DFT results

At the B2GP-PLYP-D3(BJ)//ωB97X-D3(BJ) level, dissociative attachment of a free electron to an isolated LiI molecule to form Li⁻ and I (remark: not checked against measurements) shows a thermochemical threshold at 0 K of 3.02 eV.
At the CCSD(T)//ωB97X-D3(BJ) level, the gas-phase dissociative ionization e⁻ + GeH2Cl2 → GeH2Cl⁺ + Cl + 2 e⁻ (remark: not checked against measurements) shows a thermochemical threshold at 0 K of 12.05 eV.
At the PBE0-D3(BJ)//ωB97X-D3(BJ) level, the gas-phase dissociative ionization e⁻ + GeH2(thf) → GeH(thf)⁺ + H + 2 e⁻ (thf: tetrahydrofuran) (remark: not checked against measurements) shows a thermochemical threshold at 0 K of 8.75 eV.
At the B2GP-PLYP-D3(BJ)//ωB97X-D3(BJ) level, dissociative electron capture by gaseous WF3Cl3 to give WF3Cl2⁻ and atomic chlorine (remark: not checked against measurements) shows a thermochemical threshold at 0 K of -0.14 eV.
At the ωB97M-V//ωB97X-D3(BJ) level, the gas-phase dissociative ionization e⁻ + BH2(NHMe) → BH2⁺ + NHMe + 2 e⁻ (remark: not checked against measurements) shows a thermochemical threshold at 0 K of 14.07 eV.
At the r²SCAN-D4//ωB97X-D3(BJ) level, the gas-phase dissociative ionization e⁻ + Zn(OSiMe3)2 → Zn(OSiMe3)⁺ (rearranged) + OSiMe3 + 2 e⁻ (remark: not checked against measurements) shows a thermochemical threshold at 0 K of 10.38 eV.
According to B2GP-PLYP-D3(BJ)//ωB97X-D3(BJ), the reaction Ta(OH)3(g) + e⁻ → Ta(OH)2(g) + OH⁺(g) + 2e⁻ (remark: not checked against measurements; a ground state's spin is unsure; spin-contaminated) has a thermochemical threshold at 0 K of 18.27 eV.
At the CCSD(T)//ωB97X-D3(BJ) level, the gas-phase dissociative electron attachment e⁻ + ReOCl3 → ReCl3 + O⁻ (remark: not checked against measurements; some of this molecule's thresholds have a large triples correction) shows a thermochemical threshold at 0 K of 4.90 eV.
At the r²SCAN-D4//ωB97X-D3(BJ) level, the reaction H2CN(g) + e⁻ → HCN(g) + H⁻(g) (parent molecule: methaniminyl radical) (remark: not checked against measurements) shows a thermochemical threshold at 0 K of 0.70 eV.
At the r²SCAN-D4//ωB97X-D3(BJ) level, the gas-phase dissociative ionization e⁻ + Zr(OMe)4(OH2) → Zr(OMe)4⁺ + H2O + 2 e⁻ (remark: not checked against measurements) shows a thermochemical threshold at 0 K of 9.08 eV.
According to B2GP-PLYP-D3(BJ)//ωB97X-D3(BJ), the gas-phase dissociative electron attachment e⁻ + InCl2(NEt2) → InCl(NEt2) + Cl⁻ (remark: not checked against measurements) has a thermochemical threshold at 0 K of 0.11 eV.
At the PBE0-D3(BJ)//ωB97X-D3(BJ) level, the gas-phase dissociative ionization e⁻ + Ta(SiMe3)Cl4 → TaCl4⁺ + SiMe3 + 2 e⁻ (remark: not checked against measurements) shows a thermochemical threshold at 0 K of 9.20 eV.